Ge2LuMgSc in Cmmm; PBE; density of states within about 0.2 eV of the Fermi level: 0.293 states/eV per atom